| Crystal | Symmetry | System | Functional | Remark | Result |
|---|---|---|---|---|---|
| ordered Mg₀.₂₅Cd₀.₅Zn₀.₂₅Se | I4̄, #82 | +2.4% biaxial strain in the (001) plane | WC | - | direction-averaged hole mass mh (harmonic mean) 0.244 m_0 |
| AlAuMg | F4̄3m, #216 | - | MACE-MPA-0 (machine-learned potential) | - | Hill-averaged shear modulus GH 23.59 GPa; E_Hill 63.25 GPa; elastic constant C11 97.00 GPa; elastic constant C12 50.82 GPa; elastic constant C44 23.92 GPa; ν (Hill average) 0.341 |
| Co₁₆Pr₆Ge₆Si | Fm3̄m, #225 | - | DFT-PBE | - | volume 15.3 Å3/atom |
| Zr₂ScLi | Pmm2, #25 | at 6 GPa | DFT (LDA) | - | N(E) within ~0.2 eV of EF 1.127 states/eV per atom; average Fermi velocity 2.540 10⁵ m/s |
| ordered In₀.₅Al₀.₅P | P3m1, #156 | -0.5% biaxial strain in the (0001) plane | CHGNet 0.3.0+D3(BJ) (machine-learned potential) | - | volume 22.2 Å3/atom |
| VSi | Fm3̄m, #225 | - | DFT (LDA) | - | formation energy -0.03 eV/atom |
| tin carbide | P6₃mc, #186 | +1.5% shear strain between [1-100] and [11-20] | PET-OMat-S (machine-learned potential) | - | E_strained − E_unstrained 1.035 meV/atom; stress in shear 1.335 GPa |
| SnSSe | - | nanosheet | DFT-PBEsol | doubtful | electron affinity 5.39 eV |